Computed values

Measurements on LiCl (NaCl structure, Fm-3m) find a cohesive energy of 3.42 eV per atom. diffusion Monte Carlo on cohesion (with LDA's fixed nodes) predicts that LiCl (#194) has a cohesive energy E_coh from diffusion quantum Monte Carlo of 3.60 eV per atom.
diffusion Monte Carlo on cohesion (with LDA's fixed nodes) predicts that AlB3C3 (#12) has a cohesive energy E_coh from diffusion quantum Monte Carlo of 6.46 eV per atom.
diffusion Monte Carlo on cohesion (with LDA's fixed nodes) gives AlSi2C2N (P63mc) a cohesive energy E_coh from diffusion quantum Monte Carlo of 6.28 eV per atom.
When BN (P63/mmc) is measured, the cohesive energy is 6.6 eV per atom (hexagonal). diffusion Monte Carlo on cohesion (with LDA's fixed nodes) gives h-BN (#194) a cohesive energy E_coh from diffusion quantum Monte Carlo of 6.85 eV per atom.
diffusion Monte Carlo on cohesion (with LDA's fixed nodes) predicts that AlAsS3 (#12) has a cohesive energy E_coh from diffusion quantum Monte Carlo of 3.68 eV per atom.
diffusion Monte Carlo on cohesion (with LDA's fixed nodes) predicts that AuGeP (#160) has a cohesive energy E_coh from diffusion quantum Monte Carlo of 3.48 eV per atom.
diffusion Monte Carlo on cohesion (with LDA's fixed nodes) gives Mg5Be7As8 (#12) a cohesive energy E_coh from diffusion quantum Monte Carlo of 3.15 eV per atom.
diffusion Monte Carlo on cohesion (with LDA's fixed nodes) predicts that MgBe2N2 (#164) has a cohesive energy E_coh from diffusion quantum Monte Carlo of 4.78 eV per atom.
diffusion Monte Carlo on cohesion (with LDA's fixed nodes) predicts that Ca3AsP (R3c) has a cohesive energy E_coh from diffusion quantum Monte Carlo of 3.56 eV per atom.
diffusion Monte Carlo on cohesion (with LDA's fixed nodes) gives Mg3PN (#167) a cohesive energy E_coh from diffusion quantum Monte Carlo of 3.44 eV per atom.
diffusion Monte Carlo on cohesion (with LDA's fixed nodes) predicts that BaCaB4C4 (P4/nbm) has a cohesive energy E_coh from diffusion quantum Monte Carlo of 6.24 eV per atom.
diffusion Monte Carlo on cohesion (with LDA's fixed nodes) gives Ba2Sr(BO3)2 (C2/m) a cohesive energy E_coh from diffusion quantum Monte Carlo of 6.16 eV per atom.
diffusion Monte Carlo on cohesion (with LDA's fixed nodes) gives Se4Br2 (#5) a cohesive energy E_coh from diffusion quantum Monte Carlo of 2.10 eV per atom.
diffusion Monte Carlo on cohesion (with LDA's fixed nodes) predicts that BaBe2N2 (#140) has a cohesive energy E_coh from diffusion quantum Monte Carlo of 4.76 eV per atom.
Experiment gives AsI3 (R-3) a cohesive energy of 1.76 eV per atom (heats of formation). diffusion Monte Carlo on cohesion (with LDA's fixed nodes) predicts that rhombohedral AsI3 (R-3) has a cohesive energy E_coh from diffusion quantum Monte Carlo of 1.87 eV per atom.
diffusion Monte Carlo on cohesion (with LDA's fixed nodes) gives ScPS4 (P-1) a cohesive energy E_coh from diffusion quantum Monte Carlo of 4.18 eV per atom.
In the lab, Sc2S3 (Fddd) shows a cohesive energy of 5.71 eV per atom (heats of formation). diffusion Monte Carlo on cohesion (with LDA's fixed nodes) gives Sc2S3 (#12) a cohesive energy E_coh from diffusion quantum Monte Carlo of 5.44 eV per atom.
diffusion Monte Carlo on cohesion (with LDA's fixed nodes) gives MgBeH4 (#62) a cohesive energy E_coh from diffusion quantum Monte Carlo of 2.58 eV per atom.
diffusion Monte Carlo on cohesion (with LDA's fixed nodes) predicts that Cs3K7BaSb4 (#160) has a cohesive energy E_coh from diffusion quantum Monte Carlo of 2.00 eV per atom.
diffusion Monte Carlo on cohesion (with LDA's fixed nodes) gives LiBe3AlC2H2 (#186) a cohesive energy E_coh from diffusion quantum Monte Carlo of 4.16 eV per atom.
diffusion Monte Carlo on cohesion (with LDA's fixed nodes) predicts that Mg4(BH4)(BO3)2F (#3) has a cohesive energy E_coh from diffusion quantum Monte Carlo of 5.04 eV per atom.
diffusion Monte Carlo on cohesion (with LDA's fixed nodes) gives LiSiB6 (#64) a cohesive energy E_coh from diffusion quantum Monte Carlo of 5.51 eV per atom.
diffusion Monte Carlo on cohesion (with LDA's fixed nodes) gives AlPS4 (#23) a cohesive energy E_coh from diffusion quantum Monte Carlo of 3.83 eV per atom.
diffusion Monte Carlo on cohesion (with LDA's fixed nodes) predicts that RbCl4F5 (#87) has a cohesive energy E_coh from diffusion quantum Monte Carlo of 1.89 eV per atom.
diffusion Monte Carlo on cohesion (with LDA's fixed nodes) predicts that calcite-type AlBO3 has a cohesive energy E_coh from diffusion quantum Monte Carlo of 6.58 eV per atom.
diffusion Monte Carlo on cohesion (with LDA's fixed nodes) predicts that MgZr(SO4)3 (#161) has a cohesive energy E_coh from diffusion quantum Monte Carlo of 4.96 eV per atom.
diffusion Monte Carlo on cohesion (with LDA's fixed nodes) gives chalcopyrite BeSiAs2 a cohesive energy E_coh from diffusion quantum Monte Carlo of 3.75 eV per atom.
When SiC (phase not stated) is measured, the cohesive energy is 1185 kJ/mol. diffusion Monte Carlo on cohesion (with LDA's fixed nodes) predicts that 2H-SiC (P63mc) has a cohesive energy E_coh from diffusion quantum Monte Carlo of 6.51 eV per atom.
diffusion Monte Carlo on cohesion (with LDA's fixed nodes) gives MgB2C6 (#14) a cohesive energy E_coh from diffusion quantum Monte Carlo of 6.62 eV per atom.